DFT results

Calculations on tetragonal spinel CoV2O4 (start: HSE06) with spin-polarised G0W0@HSE06 yield an energy of the lowest unoccupied d state relative to the CBM (G0W0 on HSE06) of 0.00 eV.
With r2SCAN+U, we obtain for vanadium oxyhydroxide (Pc, #7) a B_0 of 153 GPa.